formula	symmetry	method	remark	energy of mixing from MgZnSe2 and MgZnTe2 in the R3m structure [meV/atom]
Mg2 Se3 Te1 Zn2	No. 160	PW91	doubtful: it includes the strain energy of another functional's geometry	42.83